monoclinic Ca$_{4}$S$_{3}$Cl$_{2}$ (space group No. 12) / r2SCAN+rVV10 / average electron effective mass 0.62 m_0
orthorhombic CrGaMgS$_{4}$ (space group No. 74) / r2SCAN / average electron effective mass 0.44 m_0
rhombohedral U$_{2}$CaO$_{7}$ (space group No. 166) / r2SCAN / average electron effective mass 4.00 m_0
tetragonal strontium thioaluminate (space group No. 97) / r2SCAN / average electron effective mass 0.66 m_0